DFT results

1. clean (0001) facet of Ru, reaction [C5H14NSi]* + Ru(EtCp)(NC4H4) → EtCp* + [C5H14NSi]Ru(NC4H4)* (Ru(EtCp)(NC4H4) = (ethylcyclopentadienyl)(pyrrolyl)ruthenium) at a full inhibitor layer of (dimethylamino)trimethylsilane (bound by SiMe3(NMe2) → SiC5H14N* + ½ H2; 1.9 per nm²), 1.57 nm² cell: rev-vdW-DF2//r²SCAN+rVV10 (remark: not checked against measurements; from a constrained structure, not a true saddle) ΔE‡ relative to the separated reactants 4.40 eV, ETS − EIS, with the adsorbed state as initial state (IS) 4.99 eV
2. clean (110) facet of W, reaction [C6H13S]* + HfCl4 → Cl* + [C6H13S]HfCl3 at a full inhibitor layer of hexanethiol (bound by HexSH → C6H13S* + ½ H2; 6.1 per nm²), 1.48 nm² cell: optB88-vdW//r²SCAN+rVV10 (remark: not checked against measurements; a higher saddle may lie on the way; an unconfirmed saddle) ΔE‡ relative to the separated reactants 2.37 eV, ETS − EIS, with the adsorbed state as initial state (IS) 2.70 eV
3. a-Si₂N₂O with NH₂, OH and NH surface densities of 1.7, 3.4 and 3.4 nm⁻², reaction N-H* + MoCl5 → N-MoCl4* + HCl, 1.18 nm² cell: r²SCAN+rVV10 (remark: this method missed its lab check on barriers; its edge-sharing tetrahedra may be unusually reactive; one patch of a glass that a learned potential made; the slab has a lower form) ΔE‡ relative to the separated reactants -0.55 eV
4. amorphous SiO₂ with 4.1 OH/nm², reaction Mo(cht)(CO)3 → Mo(cht)(CO)2* + CO (Mo(cht)(CO)3 = tricarbonyl(cycloheptatriene)molybdenum) at a full inhibitor layer of butylphosphonic acid (bound by BuPO3H2 + OH* → PC4H10O3* + H2O; 3.4 per nm²), less one molecule per cell,, 1.45 nm² cell: rev-vdW-DF2//r²SCAN+rVV10 (remark: not checked against measurements; a spectator ligand has slipped on or left its metal; from a constrained structure, not a true saddle; one patch of a glass that a learned potential made; the slab has a lower form) ΔE‡ relative to the separated reactants 1.69 eV, ETS − EIS, with the adsorbed state as initial state (IS) 2.27 eV, TS energy on the inhibited surface relative to that on the uninhibited surface, each at its best site 0.87 eV
5. amorphous Si₃N₄ with 4.3 NH₂ and 4.3 NH per 100 Å² of surface, reaction N-H* + Ru(EtCp)2 → N-Ru(EtCp)* + EtCpH (Ru(EtCp)2 = bis(ethylcyclopentadienyl)ruthenium) at a full inhibitor layer of acetylacetone (enol) (bound by Hacac + NH2* → C5H7O2* + NH3; 3.4 per nm²), 1.16 nm² cell: HSE06-D3(BJ)//r²SCAN+rVV10 (remark: not checked against measurements; from a constrained structure, not a true saddle; its edge-sharing tetrahedra may be unusually reactive; one patch of a glass that a learned potential made; the slab has a lower form) ΔE‡ relative to the separated reactants 5.98 eV, ETS − EIS, with the adsorbed state as initial state (IS) 6.75 eV, TS energy on the inhibited surface relative to that on the uninhibited surface, each at its best site 4.30 eV
6. amorphous MoO₃ slab with a surface OH density of 4.1 per nm², modeling the native oxide on molybdenum, reaction Ru(EtCp)2 → C14H17Ru* + H* (by C-H scission; Ru(EtCp)2 = bis(ethylcyclopentadienyl)ruthenium), 1.46 nm² cell: r²SCAN+rVV10 (remark: this method missed its lab check on barriers; a lower path may exist; one patch of a glass that a learned potential made) ΔE‡ relative to the separated reactants 0.06 eV
7. clean TiN (100) facet, reaction [C5HF6O2]* + Ru(EtCp)2 → EtCp* + [C5HF6O2]Ru(EtCp)* (Ru(EtCp)2 = bis(ethylcyclopentadienyl)ruthenium) at a full inhibitor layer of hexafluoroacetylacetone (enol) (bound by Hhfac → C5HO2F6* + ½ H2; 2.8 per nm²), 1.78 nm² cell: r²SCAN+rVV10 (remark: not checked against measurements; from a constrained structure, not a true saddle) ΔE‡ relative to the separated reactants 7.79 eV
8. amorphous HfO₂ with 6.7 OH/nm², reaction O-H* + Hf(NMe2)4 → O-Hf(NMe2)3* + HNMe2 (Hf(NMe2)4 = tetrakis(dimethylamido)hafnium) at a full inhibitor layer of hexanethiol (bound by HexSH + OH* → C6H13S* + H2O; 4.2 per nm²), less one molecule per cell,, 1.19 nm² cell: rev-vdW-DF2//r²SCAN+rVV10 (remark: not checked against measurements; an unconfirmed saddle; one patch of a glass that a learned potential made) ΔE‡ relative to the separated reactants 0.63 eV, ETS − EIS, with the adsorbed state as initial state (IS) 1.33 eV, TS energy on the inhibited surface relative to that on the uninhibited surface, each at its best site 2.30 eV
9. amorphous Al₂O₃ with 7.2 OH/nm², reaction AlMe3 → AlMe2* + Me* (AlMe3 = trimethylaluminium) at a full inhibitor layer of aniline (bound by aniline + OH* → C6H6N* + H2O; 4.5 per nm²), less one molecule per cell,, 1.11 nm² cell: ωB97M-V//r²SCAN+rVV10 (remark: not checked against measurements; one patch of a glass that a learned potential made; the slab has a lower form) ΔE‡ relative to the separated reactants -0.72 eV, ETS − EIS, with the adsorbed state as initial state (IS) 0.38 eV, TS energy on the inhibited surface relative to that on the uninhibited surface, each at its best site 0.56 eV, reaction energy before product desorption, relative to the separated reactants -1.44 eV
10. amorphous Ta₂O₅ with 4.7 OH/nm², reaction O-H* + Hf(NMe2)4 → O-Hf(NMe2)3* + HNMe2 (Hf(NMe2)4 = tetrakis(dimethylamido)hafnium) at a full inhibitor layer of acetic acid (bound by AcOH + OH* → C2H3O2* + H2O; 3.9 per nm²), less one molecule per cell,, 1.27 nm² cell: r²SCAN+rVV10 (remark: not checked against measurements; from a constrained structure, not a true saddle; one patch of a glass that a learned potential made; the slab has a lower form) ΔE‡ relative to the separated reactants -1.65 eV
11. clean (111) facet of Cu, reaction Ru(dmbd)(CO)3 → Ru(dmbd)(CO)2* + CO* (Ru(dmbd)(CO)3 = tricarbonyl(2,3-dimethylbutadiene)ruthenium) at a full inhibitor layer of 3-hexyne (bound by hexyne → C6H9* + ½ H2; 2.7 per nm²), less one molecule per cell,, 1.48 nm² cell: optB88-vdW//r²SCAN+rVV10 (remark: not checked against measurements; the inhibitors move aside, over an unknown barrier; the top may be a constrained point on the way into the layer) ΔE‡ relative to the separated reactants 0.25 eV
12. bare Mo(110), reaction acetone → C3H5O* + H* (by C-H scission), 1.12 nm² cell: RPBE//r²SCAN+rVV10 (remark: r2SCAN+rVV10 missed its lab check on barriers) ΔE‡ relative to the separated reactants -0.14 eV
13. Cu₂O(100) with 5.6 bridging OH/nm² (model of native copper oxide), reaction O-H* + Ru(cymene)(chd) → O-Ru(cymene)(chd·H)* (Ru(cymene)(chd) = (1,3-cyclohexadiene)(p-cymene)ruthenium), 1.43 nm² cell: rev-vdW-DF2//r²SCAN+rVV10 (remark: r2SCAN+rVV10 missed its lab check on barriers; a lower path may exist) ΔE‡ relative to the separated reactants 0.32 eV
14. amorphous InGaZnO4, reaction Zn-O + H2O → Zn-OH + H-O of one molecule with one Zn-O bond, lowest found in a search over such bonds: r²SCAN+rVV10 (remark: barely checked against measurements; a learned potential made the glass; probably about 0.2 eV too low, to judge by coupled cluster on molecules; the search is unsure in glasses with a metal; the molecule may have easier ways to react; the attacked bond doesn't fully break) saddle-point energy (isolated molecule + pristine glass taken as zero) -0.14 eV
15. BPSG with an atomic ratio B:P:Si = 3:2:14 (modeled as Si₂₈B₆P₄O₇₅), reaction B-O + NH3 → B-NH2 + H-O of one molecule with one B-O bond, at one 1.37 Å bond picked as typical, with the attacked B bonded to 3 O, and the leaving O to 1 B and 1 Si at an angle of 138° to the bond: rev-vdW-DF2 on r²SCAN+rVV10 geometries (remark: barely checked against measurements; the glass is a bond-switching model; probably about 0.2 eV too low, to judge by coupled cluster on molecules) saddle-point energy (isolated molecule + pristine glass taken as zero) 0.95 eV, Ea (from the molecule's lowest state next to the bond) 1.60 eV
16. hydroxylated (1̄11) surface of monoclinic ZrO₂, with 4.5 bridging OH groups per nm², reaction HfCp(OMe)3 → Hf(C5H5)(OMe)2* + OMe* (with one of the surface's OH pulled off it and onto the Hf; HfCp(OMe)3 = (cyclopentadienyl)trimethoxohafnium), 1.33 nm² cell: HSE06-D3(BJ)//r²SCAN+rVV10 (remark: r2SCAN+rVV10 missed its lab check on barriers) ΔE‡ relative to the separated reactants -2.52 eV
17. Si(100)-(2×1) passivated with one Cl per dimer atom (two per dimer), etch step (*Si)2SiCl2 + Cl(g) → (*Si)SiCl3 + *Si• (Cl• breaking the Si-Si back bond; once the site has reacted with 1 Cl2), 1.18 nm² cell: r²SCAN+rVV10 (remark: this method missed its lab check on barriers; includes the strain of a crowded layer; semilocal DFT tends to lower or remove radicals' barriers; the path was followed in a higher electronic state; the saddle may be that of another motion; without the halogen atom's spin-orbit coupling) saddle-point energy relative to the separated reactants -0.32 eV
18. bare C54-phase TiSi₂(001), reaction HfCp2Cl2 → Hf(C5H5)Cl2* + C5H5* (with further changes of bonds; HfCp2Cl2 = dichlorobis(cyclopentadienyl)hafnium), 1.57 nm² cell: r²SCAN+rVV10 (remark: this method missed its lab check on barriers; a higher saddle may lie on the way; other bonds change too; the saddle may be that of another motion; the slab has a lower form) ΔE‡ relative to the separated reactants -2.39 eV, maximum activation energy from any minimum along the reaction path 0.02 eV
19. amorphous Si₅₂N₅₆H₁₆ (a model of Si-rich SiN:H at 13 at.% H concentration), reaction Si-N + H2 → Si-H + H-N of one molecule with one Si-N bond, at one 1.79 Å bond picked for a low transition state, with the attacked Si bonded to 2 N and 2 Si, and the leaving N to 3 Si at angles of 112° and 115° to the bond: r²SCAN+rVV10 (remark: barely checked against measurements; the glass is a bond-switching model; probably about 0.2 eV too low, to judge by coupled cluster on molecules; the attacked bond doesn't fully break) saddle-point energy (isolated molecule + pristine glass taken as zero) 1.31 eV, Ea (from the molecule's lowest state next to the bond) 1.09 eV
20. amorphous SiOCN with 11% H (modelled as Si40O40N18C10H14), reaction Si-N + NH3 → Si-NH2 + H-N of one molecule with one Si-N bond, at one 1.77 Å bond picked as typical, with the attacked Si bonded to 1 O and 3 N, and the leaving N to 3 Si at angles of 119° and 122° to the bond: r²SCAN on r²SCAN+rVV10 geometries (remark: barely checked against measurements; the glass is a bond-switching model; probably about 0.2 eV too low, to judge by coupled cluster on molecules; the highest of 2 saddles) saddle-point energy (isolated molecule + pristine glass taken as zero) 2.87 eV, Ea (from the molecule's lowest state next to the bond) 3.14 eV
21. non-crystalline SiCN hydrogenated to 21 at.% H (cell formula Si₄₆N₃₂C₂₆H₂₈), reaction Si-H + HF → Si-F + H2 of one molecule with one Si-H bond, mean over 3 typical bonds: r²SCAN+rVV10 (remark: barely checked against measurements; the glass is a bond-switching model; this glass's gap and easiest reactions may be those of defects; probably about 0.2 eV too low, to judge by coupled cluster on molecules) saddle-point energy (isolated molecule + pristine glass taken as zero) 1.04 eV, Ea (from the molecule's lowest state next to the bond) 1.75 eV